DFT (r2SCAN) predicts that BeCdSi2As4 (I-4) has a bulk modulus B_0 of 75 GPa. DFT (r2SCAN) predicts that Li1 N4 Re1 Sr2 (P2₁/m, No. 11) has a bulk modulus B_0 of 83 GPa.